Simulation summary

Q: What does GGA-PBEsol give for m-phase HfO₂ (P21/c) containing gallium at 12.5% and tantalum at 12.5% of all cations (stress-free, one quasi-random Hf24Ga4Ta4O64 cell) (remark: not checked against measurements)?
A: The min(a_pc, b_pc, c_pc) is 5.056 Å, the intermediate pseudocubic lattice constant is 5.097 Å and the long-axis lattice parameter of the pseudocubic cell is 5.274 Å.